Calculated properties

hexagonal La2O3 (P-3m1), Sn on La's site, net spin 0 μB at charge +1 and 1 μB at charge 0, in a metastable form at charge 0 | DFT-r2SCAN (remark: one charge is never the lowest (negative U); this method missed its lab check) | (+1/0) CTL above the VBM: 2.73 eV | (+1/0) CTL below the CBM: 1.49 eV